crystal	space group	case	theory	remark	surface energy [J/m2]
Hf2LaKO6(100)	I-42m, #121	5.7 Å thick layer	r2SCAN+D3(BJ)	-	1.34
Ti2ZrN3(010)	Immm, #71	8.8 Å thick layer	DFT-PBEsol	doubtful: it includes the strain energy of another functional's geometry	1.54
SnPtTe4	C2/m	(100) surface, 16.4 Å film	DFT-PBE	doubtful: it includes the strain energy of another functional's geometry	0.02
Nb3B2	P4/mbm	(100) surface, 12.4 Å film	DFT-PBEsol	doubtful: it includes the strain energy of another functional's geometry	3.43
Mg3ZnO4	P3m1	(11-20) surface, 4.9 Å film	rigid-ion Morse (force field)	-	1.25
AlNb2N3(100)	C2/m, #12	4.7 Å thick layer	DFT-PBEsol	-	3.05
B20 NiSi	P213	(001) surface, 9.0 Å film	optB86b-vdW	doubtful: it includes the strain energy of another functional's geometry	1.16
MoSi2-type FeAl2	I4/mmm	(100) surface, 5.9 Å film	DFT-PBE	doubtful	2.45
MoTaC2(11-20)	P-6m2, #187	7.4 Å thick layer	MACE-MPA-0 (machine-learned potential)	-	2.84
TaW	Cmmm	(010) surface, 11.5 Å film	MACE-MPA-0 (machine-learned potential)	-	2.79
C40 NbSi2(0001)	-	4.4 Å thick layer	PET-OMAD-S (machine-learned potential)	doubtful	2.10
GeSiO4	P-421m	(001) surface, 16.7 Å film	PET-OMat-S (machine-learned potential)	-	2.31